Simulation summary

Formula	Space group	Functional	Remark	Net magnetic moment [μB per atom]
Y3Ge5Br	Cmcm	r2SCAN+rVV10	-	0.0
trigonal Cs2Li3Lu9O16	No. 164	DFT-r2SCAN	-	0.0
tetragonal RaCuO2	No. 131	r2SCAN+U	-	0.0
orthorhombic NaCa7Cu6O12Cl4	No. 38	r2SCAN+rVV10	-	0.0
Bi2(CO3)3	R-3c	DFT-HSE06	-	0.0
orthorhombic La2C2As	No. 65	DFT-r2SCAN	-	0.0
monoclinic KBa2Mo2ReO12	No. 15	DFT-r2SCAN	-	0.0
tetragonal TaNiPt2	No. 139	DFT-r2SCAN	-	0.0
triclinic La6RuI10	No. 2	r2SCAN+rVV10	-	0.0
tetragonal CaDyOs2Si2	No. 129	DFT-r2SCAN	4f moments left out	0.0
triclinic GdYFeSc3O6(O2)3	No. 1	DFT-r2SCAN	the magnetic order is undecided	0.1
RbSc2B2O2	P-3m1	DFT-r2SCAN	-	0.0
trigonal Ti6N7	No. 164	DFT-r2SCAN	-	0.0
Lu5Si4	P21/c	DFT-r2SCAN	-	0.0
tetragonal LiBe2GaS4	No. 82	DFT-HSE06	-	0.0
rhombohedral ZrRe2	No. 166	DFT-r2SCAN	-	0.0